First-principles data

## YScIn2N4 [No. 99]
HISS results
wavenumber of the lowest-lying optical phonon at the Brillouin zone centre (negative if imaginary): 112.4 cm-1

## Zr2AlN [No. 166], lattice fixed to that of Ti2AlN
GGA-PBEsol results
ab-plane electron-phonon resistivity at room temperature: 18.26 micro-ohm cm
phonon-limited resistivity along the c axis at room temperature: 28.43 micro-ohm cm
electron-phonon coupling constant λ: 0.390
electronic mean free path at room temperature: 8.628 nm

## Mg2AuSn [No. 123]
vdW-DF3-opt2 results
formation energy per atom: -0.4 eV/atom

## Rh2Cu [No. 139]
TM results
density of electronic states g(E) within roughly 0.2 eV on either side of the Fermi level: 1.423 states/eV per atom
⟨vF⟩: 3.198 10⁵ m/s

## SiC [Imm2], -1.6% biaxial strain in the (100) plane
GFN1-xTB (tight binding) results
strain energy: 8.765 meV per atom
average in-plane normal stress (+ tensile, − compressive): -7.703 GPa

## Pb3Ge2Se2Te3 [No. 160], lattice fixed to that of Pb3Sn2Se2Te3
HSE results
computed Eg: 1.2 eV

## Pb4MgS5 [No. 166]
r²SCAN results
remark: without LO-TO splitting
highest-frequency Γ mode without LO–TO splitting: 285 cm-1

## KAgCdSeS [No. 2]
HSE results
computed Eg: 2.6 eV